Simulation summary

gaseous Zr(NHtBu)(OMe)2, name: (tert-butylamido)dimethoxozirconium / ωB97M-V//ωB97X-D3(BJ) (remark: not checked against measurements) / adiabatic EA: 0.21 eV
gaseous Co(vtms), name: (vinyltrimethylsilane)cobalt / ωB97M-V//ωB97X-D3(BJ) (remark: not checked against measurements; a ground state's spin is unsure; spin-contaminated) / adiabatic EA: 0.54 eV
gaseous Zr(NMe2)3(O2CH), name: tris(dimethylamido)(formato)zirconium / B2GP-PLYP-D3(BJ)//ωB97X-D3(BJ) (remark: not checked against measurements; the ion is at best metastable) / adiabatic EA: -0.36 eV / first VDE of the corresponding monoanion: 0.09 eV
gaseous ZrCpBr2, name: dibromo(cyclopentadienyl)zirconium / CCSD(T)//ωB97X-D3(BJ) (remark: not checked against measurements; a ground state's spin is unsure) / adiabatic EA: 1.09 eV / first VDE of the corresponding monoanion: 1.26 eV
gaseous GaH(NMe2)2, name: bis(dimethylamido)hydridogallium / CCSD(T)//ωB97X-D3(BJ) (remark: not checked against measurements; the ion is at best metastable) / adiabatic EA: -0.05 eV / first VDE of the corresponding monoanion: 1.11 eV
gaseous Mo(CO)6, name: hexacarbonylmolybdenum / r²SCAN-D4//ωB97X-D3(BJ) / adiabatic EA: 0.82 eV
gaseous CoCp(NCMe), name: (acetonitrile)(cyclopentadienyl)cobalt / PBE0-D3(BJ)//ωB97X-D3(BJ) (remark: not checked against measurements; a ground state's spin is unsure; the ion may have a lower form) / adiabatic EA: 0.80 eV
gaseous Mo(PH3), name: (phosphine)molybdenum / PBE0-D3(BJ)//ωB97X-D3(BJ) (remark: not checked against measurements; a species has a lower, rearranged form) / adiabatic electron affinity for forming the anion as weakly bound fragments: 0.31 eV
gaseous Sb(NCO)2, name: bis(isocyanato)antimony / ωB97M-V//ωB97X-D3(BJ) (remark: not checked against measurements) / adiabatic EA: 2.09 eV
gaseous Cu(nacnac)(SMe2), name: (dimethyl sulfide)(N,N'-dimethyl-2,4-pentanediiminato)copper / B2GP-PLYP-D3(BJ)//ωB97X-D3(BJ) (remark: not checked against measurements; the ion is at best metastable; a dipole-bound anion wouldn't show in this basis) / adiabatic electron affinity for forming the anion as weakly bound fragments: -0.91 eV
gaseous GeH3(OSiMe3), name: (trimethylsiloxy)germane / CCSD(T)//ωB97X-D3(BJ) (remark: not checked against measurements; the ion is at best metastable) / adiabatic EA: -0.55 eV / first VDE of the corresponding monoanion: 1.50 eV
gaseous Cr(CO)3, name: tricarbonylchromium / ωB97M-V//ωB97X-D3(BJ) (remark: a ground state's spin is unsure) / adiabatic EA: 1.11 eV
gaseous Mo(EtCp), name: (ethylcyclopentadienyl)molybdenum / PBE0-D3(BJ)//ωB97X-D3(BJ) / adiabatic EA: 0.96 eV
gaseous InMe2(iPr-amd), name: (N,N'-diisopropylacetamidinato)dimethylindium / B2GP-PLYP-D3(BJ)//ωB97X-D3(BJ) (remark: not checked against measurements; the ion is at best metastable) / adiabatic electron affinity EA_ad (anion undergoes rearrangement): -0.21 eV / vertical detachment energy of the rearranged negative ion: 1.70 eV
gaseous TiCl3(NMe2), name: trichloro(dimethylamido)titanium / ωB97M-V//ωB97X-D3(BJ) (remark: not checked against measurements; unsure, as CCSD(T) disagrees) / adiabatic EA: 2.34 eV / first VDE of the corresponding monoanion: 2.76 eV
gaseous BH2(AsH3), name: (arsine)dihydridoboron / B2GP-PLYP-D3(BJ)//ωB97X-D3(BJ) (remark: not checked against measurements; the neutral has a lower form; this method's vertical and adiabatic electronic energies are in an impossible order, so at least one is poor) / adiabatic electron affinity EA_ad (anion undergoes rearrangement): 3.42 eV